{"formula": "Pt3SeS5", "sg": "P3m1", "xc": "r²SCAN+rVV10", "DOS within ~0.4 eV of EF [states/eV per atom]": 0.054}
{"formula": "HfNbS4", "sg": "P-3m1", "xc": "DFT (LDA)", "DOS within ~0.4 eV of EF [states/eV per atom]": 0.355}